Formula, Space group, Theory, Result
CsHgRuBr6, C2, r2SCAN+rVV10, Curie temperature 13 K; mean field temperature 30 K; Curie Weiss temperature 30 K; magnon bandwidth 31 meV
HfPd7, I4/mmm, r²SCAN, elastic constant (C11) 241 GPa; elastic constant (C12) 155 GPa; elastic constant (C13) 156 GPa; elastic constant (C33) 245 GPa; elastic constant (C44) 94.9 GPa; elastic constant (C66) 98.6 GPa
Ca2MnSnCl8, P2/m, r2SCAN+U+rVV10, electron density of states mass 2.6 m_e; effective density of conduction states at 300 K 1.1e+20 per cm³; distance to the next conduction band of its spin 0.25 eV; hole mass 1.2 m_e; hole density of states mass 1.7 m_e; effective density of valence states at 300 K 5.6e+19 per cm³
PbNiMo2O8, P-3m1, r2SCAN+U, electron mass (in the ab plane) 1.6 m_e; electron mass (along c) 16 m_e
La4Pt2Au5, P2/m, r²SCAN, "electrons per atom (filled shells, Au 5d) 9.6; band centre from the Fermi level (filled shells, Au 5d) -4.81 eV"
K2UNp2Se6, C2/m, r2SCAN+rVV10, net magnetic moment 0.00 μB per atom
Y3Rh7Pt2, R-3m, r²SCAN, nearest neighbours (Rh–Rh) 2.61 Å; nearest neighbours (Rh–Pt) 2.66 Å; nearest neighbours (Y–Rh) 3.00 Å; nearest neighbours (Y–Pt) 3.03 Å
Mn2AuSe4, Fd-3m, r²SCAN, states at Fermi level with spin-orbit coupling 0.46 per eV per atom
LaAlF6, Fm-3m, r²SCAN, nearest neighbours (Al–F) 1.81 Å; nearest neighbours (La–F) 2.33 Å
Sr2Ag3In4Ga, P-4m2, r²SCAN, "electrons per atom (filled shells, Ag 4d) 9.8; band centre from the Fermi level (filled shells, Ag 4d) -5.11 eV; electrons per atom (filled shells, In 5s) 1.3; band centre from the Fermi level (filled shells, In 5s) -5.52 eV; electrons per atom (filled shells, In 5p) 2.5; band centre from the Fermi level (filled shells, In 5p) -2.38 eV"
Sr4Pd2In3, C2/m, r²SCAN, bulk modulus 33 GPa
PtH2Cl6, C2/c, r2SCAN+rVV10, calculated least direct gap 1.83 eV; calculated band gap with spin-orbit coupling 1.81 eV
KNa3RuO5, C2/m, r²SCAN, field gradient Vzz (K) 2.12 ×10²¹ V/m²; field gradient's asymmetry (K) 0.67; quadrupole coupling size (K) 3.09 MHz; highest NQR line (K) 1.65 MHz; field gradient Vzz (Ru) -29.1 ×10²¹ V/m²; field gradient's asymmetry (Ru) 0.06
Ba2Mn3Bi2O2, I4/mmm, HSE, calculated band gap 0.85 eV
Tl3IBr2, Immm, r2SCAN+rVV10, hole mass (along b) 0.28 m_e; hole mass (along c) 0.53 m_e; hole mass (along a) 0.56 m_e
Al2MoF9, P-3m1, r2SCAN+U shifted to the HSE06 gap, onset of direct absorption at 1 per μm 4.89 eV; calculated onset above band gap 0.29 eV; onset of direct absorption at 10 per μm 7.93 eV; direct absorption at 589 nm 0.00 per μm; efficiency of an ideal solar cell 0.5 μm thick by direct absorption 0.0 %